Simulation summary

Compound; Symmetry; System; Method; Remark; Result
beta-gallium oxide; -; Zn_{Ga} center, charge +1, spin 1, on the Ga site with 4 O at a mean 1.84 Å, about Cs symmetry, nucleus: Ga with 6 O at 1.93 to 2.09 Å, 3.36 Å from the atom with the most spin, mean of 2 alike; HSE06; -; "C_Q(⁶⁹Ga) -15.4 MHz; asymmetry parameter of the electric-field-gradient (EFG) tensor 0.44; spin density integrated over the atom's Voronoi cell -0.002 electrons; s-orbital spin population in the atom's PAW sphere -0.001 electrons; site-projected net spin of p character (PAW sphere) -0.002 electrons"
gallium nitride; -; V_{Ga}–Si_{Ga} center, charge +1, spin 3/2, about C1 symmetry, nucleus: Ga with 4 N at 1.93 to 1.94 Å, 3.89 Å from the atom with the most spin, mean of 2 alike; PBEsol on HSE06 geometries; "a state with opposed spins is lower; the ground state is unsure"; "C_Q(⁶⁹Ga) 10.1 MHz; spin density integrated over the atom's Voronoi cell -0.001 electrons"
monoclinic IGZO; P2/m; Li_{Zn} center, Ga and Zn ordered in rows, charge +1, spin 1, about C1 symmetry, nucleus: Ga with 5 O at 1.87 to 2.13 Å, 1.91 Å from the atom with the most spin; DD-PBE0 on HSE06 geometries; -; "C_Q(⁶⁹Ga) -15.0 MHz; spin density integrated over the atom's Voronoi cell -0.011 electrons"
α-quartz silica; P3221; Ga_{Si} center, charge 0, spin 1/2, about C1 symmetry, nucleus: Ga with 4 O at 1.76 to 2.00 Å, part of the defect, 2.0 Å from the atom with the most spin; r2SCAN on HSE06 geometries; HSE06, which gave the structure, may spread the hole too far; "C_Q(⁶⁹Ga) 59.5 MHz; spin density integrated over the atom's Voronoi cell -0.010 electrons"